dried a-SiO2 with strained, exposed Si atoms and 1.4 free OH groups per nm², Cl atom (bonded to Si of the surface) of reacted HfCl4 (split into Cl3Hf (on O) and Cl (on Si)), θ = 0.69 nm⁻² | PBEsol ΔSCF on r2SCAN+rVV10 geometries (remark: its lab check passed, but had no case like this; one small patch, and a learned potential made the glass; the surface is metastable, as it has a lower form; other products may be lower) | core-level Cl 2p3/2 binding energy (from the vacuum level of the adsorbate-free surface, calibrated to one measured line): 205.96 eV
bare rutile SnO2(110), Cl atom (in ClMoO2; bonded to Mo, and to Sn of the surface) of the adsorbed product of the step MoO2Cl2 → MoO2Cl* + Cl*, coverage 0.78 per nm² | HSE06 ΔSCF on r2SCAN+rVV10 geometries (remark: its lab check passed, but had no case like this; the product may have lower forms) | core-level Cl 2p3/2 binding energy (from the vacuum level of the adsorbate-free surface, calibrated to one measured line): 205.63 eV
pristine am-InGaZnO4 surface, Cl atom (bonded to Ti, and to Zn of the surface) of intact adsorbed TiCl4, θ = 0.86 nm⁻² | HSE06 ΔSCF on r2SCAN+rVV10 geometries (remark: its lab check passed, but had no case like this; one small patch, and a learned potential made the glass) | core-level Cl 2p3/2 binding energy (from the vacuum level of the adsorbate-free surface, calibrated to one measured line): 204.79 eV
(2×2)-O_fcc/Ir(111) at θ_O = 0.25, Cl atom (bonded to 2 Ir of the surface) of reacted Cl2 (split into 2 × Cl (on Ir)), θ = 0.98 nm⁻² | PBEsol ΔSCF on r2SCAN+rVV10 geometries (remark: other products may be lower) | core-level Cl 2p3/2 binding energy (from the Fermi level, calibrated to one measured line): 198.12 eV
clean NiAl(110) surface, Cl atom (bonded to Al and 2 Ni of the surface) of reacted SOCl2 (split into OS (on Al and Ni) and 2 × Cl (on Al and Ni)), θ = 1.08 nm⁻² | r2SCAN ΔSCF on r2SCAN+rVV10 geometries (remark: its lab check passed, but had no case like this; other products may be lower) | core-level Cl 2p3/2 binding energy (from the Fermi level, calibrated to one measured line): 198.85 eV
gaseous chlorotrimethylsilane (SiMe3Cl), Cl atom (bonded to Si), single molecule in vacuum | RPBE ΔSCF on r2SCAN+rVV10 geometries | core-level Cl 2p3/2 binding energy (from the vacuum level, calibrated to one measured line): 205.26 eV | core-level Cl 2p3/2 binding-energy shift (relative to Cl bonded to H in gaseous HCl): -2.13 eV
(OH + H)/AlN(10-10) (one Al-OH bond per top Al, one N-H bond per top N), Cl atom (in ClMoO2; bonded to Mo) of the adsorbed product of the step O-H* + MoO2Cl2 → O-MoO2Cl* + HCl, θ = 1.08 nm⁻² | HSE06 ΔSCF on r2SCAN+rVV10 geometries (remark: its lab check passed, but had no case like this; the surface is metastable, as it has a lower form; the product may have lower forms) | core-level Cl 2p3/2 binding energy (from the vacuum level of the adsorbate-free surface, calibrated to one measured line): 204.00 eV
clean α-Al2O3(0001), Cl atom (bonded to Al of the surface) of reacted SiCl4 (split into Cl3Si (on Al and O) and Cl (on Al)), θ = 0.73 nm⁻² | r2SCAN ΔSCF on r2SCAN+rVV10 geometries (remark: its lab check passed, but had no case like this; other products may be lower) | core-level Cl 2p3/2 binding energy (from the vacuum level of the adsorbate-free surface, calibrated to one measured line): 202.86 eV
clean Co(0001) surface, Cl atom (bonded to 3 Co of the surface) of reacted HCl (split into Cl (on Co) and H (on Co)), θ = 1.19 nm⁻² | r2SCAN ΔSCF on r2SCAN+rVV10 geometries (remark: other products may be lower) | core-level Cl 2p3/2 binding energy (from the Fermi level, calibrated to one measured line): 198.68 eV
OH–Si(111) with 100% coverage of the atop sites, Cl atom (in Cl3Hf; bonded to Hf; one of 3 alike) of the adsorbed product of the step O-H* + HfCl4 → O-HfCl3* + HCl, θ = 0.87 nm⁻² | HSE06 ΔSCF on r2SCAN+rVV10 geometries (remark: its lab check passed, but had no case like this; an idealized termination; the product may have lower forms) | core-level Cl 2p3/2 binding energy (from the vacuum level of the adsorbate-free surface, calibrated to one measured line): 203.01 eV
clean Cu(111) surface, Cl atom (bonded to P; one of 3 alike) of intact adsorbed PCl3, θ = 1.14 nm⁻² | RPBE ΔSCF on r2SCAN+rVV10 geometries (remark: its lab check passed, but had no case like this; at best metastable, as a reacted form is lower) | core-level Cl 2p3/2 binding energy (from the Fermi level, calibrated to one measured line): 199.25 eV
a-Si3N4 with 4.3 NH2/nm² and 4.3 NH/nm², Cl atom (bonded to Si; Cl-Si 2.04 Å; one of 4 alike) of intact adsorbed Si2Cl6, θ = 0.86 nm⁻² | HSE06 ΔSCF on r2SCAN+rVV10 geometries (remark: its lab check passed, but had no case like this; one small patch, and a learned potential made the glass; the surface is metastable, as it has a lower form) | core-level Cl 2p3/2 binding energy (from the vacuum level of the adsorbate-free surface, calibrated to one measured line): 203.82 eV
bare Mo(110), Cl atom (in Cl3Hf; bonded to Hf, and to Mo of the surface; one of 2 alike) of the adsorbed product of the step HfCl4 → HfCl3* + Cl*, coverage 0.89 per nm² | r2SCAN ΔSCF on r2SCAN+rVV10 geometries (remark: its lab check passed, but had no case like this; the product may have lower forms) | core-level Cl 2p3/2 binding energy (from the Fermi level, calibrated to one measured line): 199.20 eV
pristine (010) facet of Pnma NiSi (smallest lattice constant b), Cl atom (bonded to Al) of intact adsorbed AlCl3, θ = 0.89 nm⁻² | PBEsol ΔSCF on r2SCAN+rVV10 geometries (remark: its lab check passed, but had no case like this; the thin slab distorts; the surface is metastable, as it has a lower form; a charge-transfer final state, so the main line may lie higher) | core-level Cl 2p3/2 binding energy (from the Fermi level, calibrated to one measured line): 198.92 eV
clean TiN(100) surface, Cl atom (bonded to Ti of the surface) of the adsorbed product of the step MoO2Cl2 → MoO2Cl* + Cl*, θ = 0.86 nm⁻² | r2SCAN ΔSCF on r2SCAN+rVV10 geometries (remark: its lab check passed, but had no case like this; the product may have lower forms) | core-level Cl 2p3/2 binding energy (from the Fermi level, calibrated to one measured line): 198.03 eV
clean C54 TiSi2(001) surface, Cl atom (in Cl2Si2; bonded to Si; one of 2 alike) of reacted Si2Cl6 (split into Cl2Si2 (on Si and Ti), 3 × Cl (on Ti) and Cl (on Si and Ti)), θ = 0.64 nm⁻² | r2SCAN ΔSCF on r2SCAN+rVV10 geometries (remark: its lab check passed, but had no case like this; the thin slab distorts; the surface is metastable, as it has a lower form; other products may be lower) | core-level Cl 2p3/2 binding energy (from the Fermi level, calibrated to one measured line): 198.80 eV
hydroxylated wurtzite ZnO(0001) (5.6 bridging OH/nm²), Cl atom (in ClH2Si; bonded to Si) of the adsorbed product of the step O-H* + SiH2Cl2 → O-SiH2Cl* + HCl, θ = 0.92 nm⁻² | HSE06 ΔSCF on r2SCAN+rVV10 geometries (remark: its lab check passed, but had no case like this; the slab has an unscreened polarization field; the slab's own field lowers the top's lines by roughly 0.2 eV against the substrate's; the product may have lower forms) | core-level Cl 2p3/2 binding energy (from the vacuum level of the adsorbate-free surface, calibrated to one measured line): 203.59 eV
bare monoclinic ZrO2(-111), Cl atom (in Cl3Si; bonded to Si, and to Zr of the surface; one of 2 alike) of reacted SiCl4 (split into Cl3Si (on O and Zr) and Cl (on Zr)), coverage 0.75 per nm² | PBEsol ΔSCF on r2SCAN+rVV10 geometries (remark: its lab check passed, but had no case like this; other products may be lower) | core-level Cl 2p3/2 binding energy (from the vacuum level of the adsorbate-free surface, calibrated to one measured line): 205.54 eV
clean Ru(0001) surface, Cl atom (bonded to 3 Ru of the surface; one of 3 alike) of reacted Si2Cl6 (split into ClSi (on Ru), 3 × Cl (on Ru) and Cl2Si (on Ru)), θ = 0.99 nm⁻² | r2SCAN ΔSCF on r2SCAN+rVV10 geometries (remark: its lab check passed, but had no case like this; other products may be lower) | core-level Cl 2p3/2 binding energy (from the Fermi level, calibrated to one measured line): 198.88 eV
bare W(110), Cl atom (bonded to 3 W of the surface; one of 2 alike) of reacted Cl2 (split into 2 × Cl (on W)), coverage 0.88 per nm² | PBEsol ΔSCF on r2SCAN+rVV10 geometries (remark: its lab check passed, but had no case like this; other products may be lower) | core-level Cl 2p3/2 binding energy (from the Fermi level, calibrated to one measured line): 199.70 eV
bare Al(111), Cl atom (bonded to Hf, and to Al of the surface; one of 2 alike) of intact adsorbed HfCl4, coverage 0.91 per nm² | r2SCAN ΔSCF on r2SCAN+rVV10 geometries (remark: its lab check passed, but had no case like this) | core-level Cl 2p3/2 binding energy (from the Fermi level, calibrated to one measured line): 199.02 eV
hydroxylated monoclinic HfO2(-111), with 2.3 terminal OH and 2.3 bridging OH per nm², Cl atom (in ClSi; bonded to Si, and to Hf of the surface) of reacted SiCl2 (split into ClSi (on Hf and O) and Cl (on Hf)), coverage 0.76 per nm² | PBEsol ΔSCF on r2SCAN+rVV10 geometries (remark: its lab check passed, but had no case like this; other products may be lower) | core-level Cl 2p3/2 binding energy (from the vacuum level of the adsorbate-free surface, calibrated to one measured line): 204.26 eV
bare anatase TiO2(101), Cl atom (in Cl3MoO; bonded to Mo; Cl-Mo 2.29 Å) of reacted MoOCl4 (split into Cl3MoO (on O and Ti) and Cl (on Ti)), coverage 0.86 per nm² | HSE06 ΔSCF on r2SCAN+rVV10 geometries (remark: its lab check passed, but had no case like this; other products may be lower) | core-level Cl 2p3/2 binding energy (from the vacuum level of the adsorbate-free surface, calibrated to one measured line): 204.32 eV
bare RuAl(110), Cl atom (bonded to Al and 2 Ru of the surface; one of 2 alike) of reacted SiCl4 (split into Cl2Si (on Ru) and 2 × Cl (on Al and Ru)), coverage 1.00 per nm² | r2SCAN ΔSCF on r2SCAN+rVV10 geometries (remark: its lab check passed, but had no case like this; other products may be lower) | core-level Cl 2p3/2 binding energy (from the Fermi level, calibrated to one measured line): 198.87 eV
pristine CoSi2(111) terminated by a complete Si–Co–Si triple layer, Cl atom (bonded to Hf, and to Si of the surface; one of 2 alike) of intact adsorbed HfCl4, θ = 0.91 nm⁻² | PBEsol ΔSCF on r2SCAN+rVV10 geometries (remark: its lab check passed, but had no case like this; at best metastable, as a reacted form is lower) | core-level Cl 2p3/2 binding energy (from the Fermi level, calibrated to one measured line): 198.85 eV
clean Pt(111) surface, Cl atom (in Cl3Hf; bonded to Hf; one of 2 alike) of the adsorbed product of the step HfCl4 → HfCl3* + Cl*, θ = 0.94 nm⁻² | r2SCAN ΔSCF on r2SCAN+rVV10 geometries (remark: its lab check passed, but had no case like this; the program warned about the relaxation's electronic state; the product may have lower forms) | core-level Cl 2p3/2 binding energy (from the Fermi level, calibrated to one measured line): 197.93 eV
pristine p(2×2)-reconstructed Ge(100) with buckled dimers, Cl atom (bonded to Ge of the surface) of reacted SiH2Cl2 (split into ClH2Si (on Ge) and Cl (on Ge)), θ = 0.78 nm⁻² | r2SCAN ΔSCF on r2SCAN+rVV10 geometries (remark: its lab check passed, but had no case like this; other products may be lower) | core-level Cl 2p3/2 binding energy (from the vacuum level of the adsorbate-free surface, calibrated to one measured line): 203.12 eV